compound	space group	method	mean atomic volume [A^3/atom]
LiNiMn2F7	P-1	r²SCAN+U	11.9